Task: estimate the r2SCAN with semicore states result for an In atom (bonded to 5 O at 2.04 to 2.27 Å) in amorphous In-Ga-Zn-O (In:Ga:Zn = 2:3:1) (defect-free, quenched sample 6) (remark: such values missed their lab check, which had only other elements; a learned potential made the glass).
Answer: ¹¹⁵In NMR quadrupolar coupling parameter C_Q -309 MHz

Task: estimate the r2SCAN ΔSCF on r2SCAN+rVV10 geometries result for a C atom (in CH3; bonded to 3 H, and to Zn of the surface) of the adsorbed product of the step AlMe3 → AlMe2* + Me* on wurtzite (B4) ZnO with a bare (10-10) surface (coverage 0.75 per nm²) (remark: not checked against measurements; the product may have lower forms).
Answer: C 1s CLS (reference: C bonded to 3 H and Al in TMAl gas) -1.58 eV, initial-state term of the carbon 1s core-level shift (CLS), taking carbon bonded to 3 H and Al in an isolated Al(CH₃)₃ molecule as zero 0.13 eV and final-state (screening) contribution to the C 1s core-level shift relative to C bonded to 3 H and Al in gaseous AlMe3 -1.71 eV

Task: estimate the PBE0-D3(BJ)/SMD//B3LYP-D4 result for Si–O bond cleavage in Si(OH)<sub>3</sub>-OSi(OH)<sub>3</sub> (a cluster model of SiO<sub>2</sub>) by H<sub>3</sub>PO<sub>4</sub> in aqueous solution (2 further explicit waters, etchant at 1 mol/L, associative path) (remark: this method missed its lab check; the change with temperature is unreliable).
Answer: log₁₀(k<sub>TST</sub>/s⁻¹) per bond (80 °C, [etchant] = 1 M) 0.5 and log₁₀(k<sub>TST</sub>/s⁻¹) per bond (160 °C, [etchant] = 1 M) 0.9

Task: estimate the rev-vdW-DF2 on r2SCAN+rVV10 geometries result for one Cl2 molecule in amorphous GeS<sub>2</sub> network (at one cell's bottleneck, centred 1.91 Å from the nearest atom of the undisturbed glass, closest contact Cl to S 3.06 Å) (remark: not checked against measurements; a learned potential made the glass; for the intact gas, which may also react with the glass).
Answer: percolation barrier for permeation through the glass, measured from the free gas 0.75 eV and migration energy E<sub>m</sub> (deepest site to the peak of the lowest-barrier path across the glass) 1.31 eV